{"formula": "oxidative addition step from Ru(dmbd)(CO)₂ and HF to RuH(dmbd)F(CO)₂ (gas phase)", "case": "dmbd: 2,3-dimethylbutadiene", "xc": "ωB97X-D3(BJ)", "Hirshfeld charge on the Ru in the first reactant [e]": 0.30, "F-H distance (reacting bond in the second reactant) [Å]": 0.93, "F-H Mayer bond order (reacting bond in the second reactant)": 0.97, "Hirshfeld charge on the F in the second reactant [e]": -0.22}